a (001)-oriented PdRb2H2 surface in I4/mmm, No. 139 (6.3 Å film) was studied in HSE06, where its z_max − z_min of the slab's atomic positions equals 3.537 Å and its separation of the closest pair of atoms equals 1.699 Å. a (11-20)-oriented ZnAg2Sr surface in R3m, No. 160 (6.8 Å film) was studied in r2SCAN (remark: doubtful: the cells may differ in a second way, such as a distortion that only some of them made, so their differences needn't come from the stated change), where its z_max − z_min of the slab's atomic positions equals 5.237 Å. Within HSE06, a (100)-oriented CaHOF surface in Pmn21, No. 31 (10.6 Å film) is found to have a z_max − z_min of the slab's atomic positions of 9.359 Å and a separation of the closest pair of atoms of 0.963 Å. a (11-20)-oriented FeNaH3 surface in P63/mmc, No. 194 (5.0 Å film) was studied in PBEsol, where its z_max − z_min of the slab's atomic positions equals 4.242 Å and its separation of the closest pair of atoms equals 1.672 Å. a (110)-oriented Zn5Cu4Pd surface in P4/mmm, No. 123 (6.3 Å film) was studied in r2SCAN (remark: doubtful: the cells may differ in a second way, such as a distortion that only some of them made, so their differences needn't come from the stated change), where its z_max − z_min of the slab's atomic positions equals 4.355 Å. Within HSE06, a (010)-oriented BiSrO2Br surface in P21/m, No. 11 (6.4 Å film) (remark: doubtful: the cell's symmetry or starting geometry may have kept it from a lower structure) is found to have a z_max − z_min of the slab's atomic positions of 4.293 Å. Within HSE06, a (0001)-oriented hexagonal YH3O3 surface in P63/m, No. 176 (5.2 Å film) is found to have a z_max − z_min of the slab's atomic positions of 4.908 Å and a separation of the closest pair of atoms of 0.960 Å. Within r2SCAN, a (11-20)-oriented Al3AgNi surface in R3m, No. 160 (4.2 Å film) is found to have a z_max − z_min of the slab's atomic positions of 2.955 Å and a separation of the closest pair of atoms of 2.275 Å.